Calculated properties

Q: What does optB88-vdW//rev-vdW-DF2 give for the reaction SiHCl* → SiH* + Cl* on Co(0001) (remark: the same calculation in rev-vdW-DF2 missed its lab check)?
A: The barrier height from the adsorbed reactant to the transition state is 0.08 eV.

Q: What does optB88-vdW//rev-vdW-DF2 give for the reaction Ru(dmpd)* → Ru(CH3C(CH2)CHC(CH2)CH2)* + H* on Ru(10-15) (dmpd: 2,4-dimethylpentadienyl) (remark: the same calculation in rev-vdW-DF2 missed its lab check)?
A: The barrier height from the adsorbed reactant to the transition state is 0.69 eV.

Task: estimate the r2SCAN+rVV10//rev-vdW-DF2 result for HN(CH₃)₂_ads → N(CH₃)₂_ads + H_ads on silicon-terminated Mo₅Si₃(110) (remark: the same calculation in rev-vdW-DF2 missed its lab check).
Answer: barrier height from the adsorbed reactant to the transition state 0.86 eV and transition-state energy referenced to the vapor-phase reactant -0.32 eV

Task: estimate the RPBE//rev-vdW-DF2 result for the reaction AlH2(CH2CHCH2)* → AlH(CH2CHCH2)* + H* on Al/Co-terminated CoAl(110) (remark: the top lies below the separated reactants or products).
Answer: barrier height from the adsorbed reactant to the transition state 0.01 eV and transition-state energy referenced to the vapor-phase reactant -2.77 eV

Q: What does optB88-vdW//rev-vdW-DF2 give for Ta(CH₃)₂* dissociation into Ta(CH₃)* + CH₃* on the nitrogen-terminated (101̄1) surface of ε-TaN (remark: the same calculation in rev-vdW-DF2 missed its lab check)?
A: The barrier height from the adsorbed reactant to the transition state is 0.70 eV.

Q: What does rev-vdW-DF2 give for the reaction Ti(C2H5)F3* → TiF3* + C2H5* on Al-terminated γ-TiAl(110) (remark: this method missed its lab check)?
A: The barrier height from the adsorbed reactant to the transition state is 0.99 eV.

Task: estimate the rev-vdW-DF2 result for the reaction C2H6* → C2H5* + H* on Cu(111) (remark: this method missed its lab check).
Answer: barrier height from the adsorbed reactant to the transition state 1.45 eV and transition-state energy referenced to the vapor-phase reactant 1.24 eV

Task: estimate the r2SCAN+rVV10//rev-vdW-DF2 result for SiICH₂CHCH₂ dissociation into CH₂CHCH₂ and SiI on the Si-terminated (011) surface of PtSi (lattice axes b < a < c) (remark: the same calculation in rev-vdW-DF2 missed its lab check).
Answer: barrier height from the adsorbed reactant to the transition state 0.79 eV

Task: estimate the optB88-vdW//rev-vdW-DF2 result for the surface reaction SiHF₃* → SiHF₂* + F* on the Ni-terminated δ-Ni₂Si(100) surface (axes b < a < c) (remark: the same calculation in rev-vdW-DF2 missed its lab check; it probably has a faster way to split).
Answer: barrier height from the adsorbed reactant to the transition state 0.80 eV and transition-state energy referenced to the vapor-phase reactant -0.19 eV

Q: What does optB88-vdW//rev-vdW-DF2 give for the O-transfer step from adsorbed IrO₂ to the Ir(211) surface, IrO₂* → IrO* + O* (remark: the same calculation in rev-vdW-DF2 missed its lab check)?
A: The barrier height from the adsorbed reactant to the transition state is 0.35 eV.

Q: What does rev-vdW-DF2 give for the H-transfer step from adsorbed CH₂CNH to the Rh(111) surface, CH₂CNH* → CHCNH* + H* (remark: this method missed its lab check)?
A: The barrier height from the adsorbed reactant to the transition state is 0.72 eV and the transition-state energy referenced to the vapor-phase reactant is -1.66 eV.

Q: What does optB88-vdW//rev-vdW-DF2 give for SiH₃N(C(CH₃)(NCH(CH₃)₂))(CH(CH₃)₂)* → SiH₂N(C(CH₃)(NCH(CH₃)₂))(CH(CH₃)₂)* + H* on the Ni/Si-terminated NiSi(111) surface (remark: the same calculation in rev-vdW-DF2 missed its lab check)?
A: The barrier height from the adsorbed reactant to the transition state is 0.33 eV and the transition-state energy referenced to the vapor-phase reactant is -1.17 eV.

Task: estimate the RPBE//rev-vdW-DF2 result for the loss of one H atom from adsorbed Hf(NH)I to the Hf/N-terminated HfN(100) surface, leaving HfNI* and H* (remark: the program warned about an electronic state; the barrier may be too low, as DFT didn't follow the whole path).
Answer: barrier height from the adsorbed reactant to the transition state 1.09 eV

Task: estimate the optB88-vdW//rev-vdW-DF2 result for the dissociation step *SiF(CH₃)₂ → *SiFCH₃ + *CH₃ on the (110) facet of W (remark: the same calculation in rev-vdW-DF2 missed its lab check).
Answer: barrier height from the adsorbed reactant to the transition state 0.59 eV

Task: estimate the rev-vdW-DF2 result for the reaction Mo(HF)N* → MoN* + HF* on Mo/N-terminated β-Mo2N(001) (remark: this method missed its lab check).
Answer: barrier height from the adsorbed reactant to the transition state 0.29 eV

Task: estimate the RPBE//rev-vdW-DF2 result for scission of HN(CH₃)₂* into CH₃NHCH₂* and H* on Si-terminated MnP-type RhSi(011) (cell axes ordered b < a < c).
Answer: barrier height from the adsorbed reactant to the transition state 1.59 eV and transition-state energy referenced to the vapor-phase reactant 0.78 eV

Task: estimate the rev-vdW-DF2 result for the reaction AlH3(N(CH3)3)* → AlH2(N(CH3)3)* + H* on Mo(110) precovered with 5.3 Br per nm² (1.12 nm² cell) (remark: this method missed its lab check on clean surfaces' barriers; the layer rearranges into a higher form than its reference, and a lower one may exist; it may split as it lands).
Answer: barrier height from the adsorbed reactant to the transition state 0.20 eV

Task: estimate the RPBE//rev-vdW-DF2 result for the reaction (EtCp)* → cyclo[C(CHCH3)CHCHCHCH]* + H* on Si-terminated CoSi2(111) (remark: the barrier may be too low, as DFT didn't follow the whole path).
Answer: barrier height from the adsorbed reactant to the transition state 1.12 eV

Task: estimate the optB88-vdW//rev-vdW-DF2 result for the reaction SiClCH3* → CH3* + SiCl* on Si-terminated ZrSi2(021) (axes c < a < b) (remark: the same calculation in rev-vdW-DF2 missed its lab check).
Answer: barrier height from the adsorbed reactant to the transition state 1.41 eV

Q: What does RPBE//rev-vdW-DF2 give for the loss of one H atom from adsorbed CH₃CCH to the Al/Ir-terminated IrAl(110) surface, leaving CH₃CC* and H*?
A: The barrier height from the adsorbed reactant to the transition state is 1.53 eV and the transition-state energy referenced to the vapor-phase reactant is -0.29 eV.

Q: What does rev-vdW-DF2 give for the reaction cyclo[CH2CH2CH2CH2CHCH]* → cyclo[CH2CH2CH2CHCHCH]* + H* on Si-terminated C49-TiSi2(021) (axes a < c < b) (remark: this method missed its lab check)?
A: The barrier height from the adsorbed reactant to the transition state is 1.08 eV and the transition-state energy referenced to the vapor-phase reactant is -0.11 eV.

Q: What does optB88-vdW//rev-vdW-DF2 give for SiCl₃N(CH₃)₂_ads → SiCl₂N(CH₃)₂_ads + Cl_ads on silicon-terminated Mo₃Si(110) (remark: the same calculation in rev-vdW-DF2 missed its lab check; an adsorbed state has a lower form, perhaps behind a barrier)?
A: The barrier height from the adsorbed reactant to the transition state is 0.46 eV.

Q: What does rev-vdW-DF2 give for CH₃CH(CH₃)O_ads → CH₃C(CH₃)O_ads + H_ads on aluminum-terminated Al₃Ti(110) (remark: this method missed its lab check)?
A: The barrier height from the adsorbed reactant to the transition state is 1.61 eV.

Task: estimate the optB88-vdW//rev-vdW-DF2 result for the reaction Mo((CH3)3CN)2(CH3NCH2)(N(CH3)2)* → Mo((CH3)3CN)2(N(CH3)2)* + CH3NCH2* on Si-terminated hexagonal MoSi2(10-11) (remark: the same calculation in rev-vdW-DF2 missed its lab check; only an estimate, as no saddle converged).
Answer: barrier height from the adsorbed reactant to the transition state 0.81 eV

Task: estimate the RPBE//rev-vdW-DF2 result for cyclo[CH(SiH)CHCHCHCH](ads) → C5H5(ads) + SiH(ads) over Si-terminated NiSi₂ (111).
Answer: barrier height from the adsorbed reactant to the transition state 0.34 eV

Q: What does optB88-vdW//rev-vdW-DF2 give for dissociation of adsorbed WF₃ into WF₂* and F* on Si-terminated t-WSi₂(112) (tetragonal) (remark: the same calculation in rev-vdW-DF2 missed its lab check; further bonds break past the saddle)?
A: The barrier height from the adsorbed reactant to the transition state is 0.02 eV.

Q: What does r2SCAN+rVV10//rev-vdW-DF2 give for the reaction AlH3(N(CH3)3)* → AlH2(N(CH3)3)* + H* on Al-terminated θ-CuAl2(001) precovered with 15.7 Al per nm² (supercell area of 1.46 nm²) (remark: the same calculation in rev-vdW-DF2 missed its lab check on clean surfaces' barriers)?
A: The barrier height from the adsorbed reactant to the transition state is 0.13 eV, the transition-state energy referenced to the vapor-phase reactant is -1.21 eV and the TS energy shift, covered minus clean surface, gas-referenced is 0.15 eV.

Q: What does r2SCAN+rVV10//rev-vdW-DF2 give for the reaction SiC* → C* + Si* on Si-terminated TaSi2(10-12) (remark: the same calculation in rev-vdW-DF2 missed its lab check; the saddle has no imaginary mode on a rigid slab; the surface itself rearranges)?
A: The barrier height from the adsorbed reactant to the transition state is 1.39 eV.

Task: estimate the r2SCAN+rVV10//rev-vdW-DF2 result for the reaction Al(MeCp)I* → AlI* + (MeCp)* on Al/Sc-terminated Al3Sc(111) (remark: the same calculation in rev-vdW-DF2 missed its lab check; an adsorbate has partly split).
Answer: barrier height from the adsorbed reactant to the transition state 0.23 eV

Task: estimate the RPBE//rev-vdW-DF2 result for the CH₃CH₂CH₃_ads → CH₃CH₂CH₂_ads + H_ads step on the Ru/Si-terminated surface of CsCl-type RuSi(110) (remark: the reactant is unbound in this method, so this means little).
Answer: barrier height from the adsorbed reactant to the transition state 1.38 eV

Q: What does optB88-vdW//rev-vdW-DF2 give for the loss of one Cl atom from adsorbed TiCl₄ to the N/Ti-terminated TiN(100) surface, leaving TiCl₃* and Cl* (remark: the same calculation in rev-vdW-DF2 missed its lab check)?
A: The barrier height from the adsorbed reactant to the transition state is 1.20 eV and the transition-state energy referenced to the vapor-phase reactant is -2.80 eV.

Q: What does RPBE//rev-vdW-DF2 give for the surface reaction Al(CH₃)Cl_ads → AlCl_ads + CH₃_ads on RuAl(100), Al termination?
A: The barrier height from the adsorbed reactant to the transition state is 0.78 eV.